Calculated properties

Compound & Symmetry & Case & Theory & Remark & Defect–dislocation binding energy for q = +1, positive for attraction [eV] & Defect–dislocation binding energy for q = 0, positive for attraction [eV] & Defect–dislocation binding energy for q = -1, positive for attraction [eV] \\
\hline
silicon (Si) & Fd-3m & H on an interstitial site at the Shockley partial with a 90° angle between Burgers vector and dislocation line, Burgers vector 1/6⟨112⟩, line along ⟨110⟩, glide plane (111), core structure: glide set, with the double-period reconstruction, one defect per 15.4 Å of line & r2SCAN & this method missed its lab check & 0.44 & 0.66 & 0.61 \\